{"formula": "non-polar orthorhombic (Pbcn) HfO2 with Bi on 6.25% of the cation sites and compensating vacancies on 1.56% of the O sites", "case": "stress-free, one quasi-random Hf30Bi2O63 cell", "xc": "DFT-PBEsol", "remark": "not checked against measurements", "shortest edge of the pseudocubic cell [Å]": 4.970, "middle edge of the pseudocubic cell [Å]": 5.188, "longest edge of the pseudocubic cell [Å]": 5.632}
{"formula": "monoclinic (P21/c) Hf0.5Zr0.5O2 with Ge on 6.25% of the cation sites and uncompensated vacancies on 1.56% of the O sites", "case": "stress-free, one quasi-random Hf15Zr15Ge2O63 cell", "xc": "DFT (r2SCAN)", "remark": "not checked against measurements", "shortest edge of the pseudocubic cell [Å]": 5.123, "middle edge of the pseudocubic cell [Å]": 5.186, "longest edge of the pseudocubic cell [Å]": 5.327}
{"formula": "antipolar orthorhombic (Pbca) Hf0.5Zr0.5O2 with Al on 6.25% of the cation sites and compensating vacancies on 1.56% of the O sites", "case": "clamped to the polar phase's (001) plane at +3% biaxial strain, in its own lowest orientation, one quasi-random Hf15Zr15Al2O63 cell", "xc": "r2SCAN+rVV10", "remark": "not checked against measurements", "shortest edge of the pseudocubic cell [Å]": 4.877, "middle edge of the pseudocubic cell [Å]": 5.169, "longest edge of the pseudocubic cell [Å]": 5.397}
{"formula": "Gd-doped monoclinic ZrO2 (P21/c) with Gd on 12.5% of cation sites and charge-compensating vacancies on 3.12% of O sites", "case": "cell and ions relaxed to zero stress, single Zr28Gd4O62 SQS cell", "xc": "hybrid DFT (HSE06)", "remark": "not checked against measurements", "shortest edge of the pseudocubic cell [Å]": 5.199, "middle edge of the pseudocubic cell [Å]": 5.232, "longest edge of the pseudocubic cell [Å]": 5.353}
{"formula": "Y-doped polar orthorhombic ZrO2 (Pca2₁) with Y on 6.25% of cation sites and charge-compensating vacancies on 1.56% of O sites", "case": "lattice-matched to the polar phase's (001) plane under +3% biaxial strain, own minimum-energy orientation, cation disorder from a single Zr30Y2O63 SQS", "xc": "DFT (r2SCAN)", "remark": "not checked against measurements", "shortest edge of the pseudocubic cell [Å]": 5.006, "middle edge of the pseudocubic cell [Å]": 5.240, "longest edge of the pseudocubic cell [Å]": 5.454}
{"formula": "Ga,F-codoped t-Hf0.5Zr0.5O2 (P42/nmc) with 3.12% Ga on the cation sublattice and 1.56% F on the anion sublattice", "case": "cell and ions relaxed to zero stress, single Zr16Hf15GaO63F SQS cell", "xc": "DFT (LDA)", "remark": "not checked against measurements", "shortest edge of the pseudocubic cell [Å]": 5.016, "middle edge of the pseudocubic cell [Å]": 5.018, "longest edge of the pseudocubic cell [Å]": 5.111}
{"formula": "antipolar orthorhombic (Pbca) ZrO2 doped with 3.12 cat.% Sr, charge-compensated by oxygen vacancies on 1.56% of the O sites", "case": "lattice-matched to the polar phase's (111) plane under -3% biaxial strain, own minimum-energy orientation, cation disorder from a single Zr31SrO63 SQS", "xc": "DFT (r2SCAN)", "remark": "not checked against measurements", "shortest edge of the pseudocubic cell [Å]": 5.008, "middle edge of the pseudocubic cell [Å]": 5.077, "longest edge of the pseudocubic cell [Å]": 5.224}
{"formula": "monoclinic P21/c Hf0.5Zr0.5O2 doped with 3.12% Te on the cation sites", "case": "cell and ions relaxed to zero stress, single Zr16Hf15TeO64 SQS cell", "xc": "DFT (LDA)", "remark": "not checked against measurements", "shortest edge of the pseudocubic cell [Å]": 5.079, "middle edge of the pseudocubic cell [Å]": 5.164, "longest edge of the pseudocubic cell [Å]": 5.246}
{"formula": "antipolar orthorhombic (Pbca) ZrO2 doped with 3.12 cat.% Ca, charge-compensated by oxygen vacancies on 1.56% of the O sites", "case": "lattice-matched to the polar phase's (111) plane under +2% biaxial strain, own minimum-energy orientation, cation disorder from a single Zr31CaO63 SQS", "xc": "DFT-PBEsol", "remark": "not checked against measurements", "shortest edge of the pseudocubic cell [Å]": 5.084, "middle edge of the pseudocubic cell [Å]": 5.126, "longest edge of the pseudocubic cell [Å]": 5.301}
{"formula": "neodymium-doped tetragonal HfO2 (space group P42/nmc) with Nd on 6.25% of its cation sites and compensating vacancies on 1.56% of its O sites", "case": "lattice-matched to the polar phase's (111) plane under +2% biaxial strain, own minimum-energy orientation, cation disorder from a single Hf30Nd2O63 SQS", "xc": "DFT (r2SCAN)", "remark": "not checked against measurements; the tetragonal cell is distorted, and is tetragonal only on average", "shortest edge of the pseudocubic cell [Å]": 5.126, "middle edge of the pseudocubic cell [Å]": 5.167, "longest edge of the pseudocubic cell [Å]": 5.200}
{"formula": "monoclinic P21/c ZrO2 with uncompensated V_O on 3.12% of the O sites", "case": "lattice-matched to the (001) plane of the polar phase at 0% biaxial strain, in its own lowest-energy orientation, Zr32O62 supercell", "xc": "DFT (r2SCAN)", "remark": "not checked against measurements", "shortest edge of the pseudocubic cell [Å]": 5.074, "middle edge of the pseudocubic cell [Å]": 5.282, "longest edge of the pseudocubic cell [Å]": 5.298}
{"formula": "Sc-doped monoclinic Hf0.5Zr0.5O2 (P21/c) with Sc on 6.25% of cation sites and charge-compensating vacancies on 1.56% of O sites", "case": "lattice-matched to the polar phase's (001) plane under -2% biaxial strain, own minimum-energy orientation, cation disorder from a single Hf15Zr15Sc2O63 SQS", "xc": "DFT (LDA)", "remark": "not checked against measurements", "shortest edge of the pseudocubic cell [Å]": 4.896, "middle edge of the pseudocubic cell [Å]": 5.083, "longest edge of the pseudocubic cell [Å]": 5.312}